At the DD-PBE0 on HSE06 geometries level, the vacancy–fluorine complex (v_{Zn}–F_{O}) in wurtzite OZn (P63mc) (charge 0, spin 1/2, about C1 symmetry, nucleus: Zn with 4 O at 1.94 to 2.00 Å, 2.0 Å from the atom with the most spin, the lower in isotropic coupling's size of 2 such) (remark: the isotropic part lacks core polarization) shows an a_iso(⁶⁷Zn) of -18.1 MHz and a ⁶⁷Zn anisotropic hyperfine constant b (A∥ = a + 2b) of -1.75 MHz.
According to DD-PBE0 on HSE06 geometries, the nitrogen–lithium complex (N_{O}–Li_{Zn}) in GaInO4Zn (P2/m) (Ga and Zn ordered in rows, charge +1, spin 1/2, on the O site with 2 Ga and 2 Zn at a mean 2.03 Å, about C1 symmetry, nucleus: Zn with 4 O at 1.95 to 2.21 Å, 2.34 Å from the atom with the most spin) (remark: this charge is never the stable one; the isotropic part lacks core polarization) has an a_iso(⁶⁷Zn) of 9.29 MHz and a ⁶⁷Zn anisotropic hyperfine constant b (A∥ = a + 2b) of 3.69 MHz.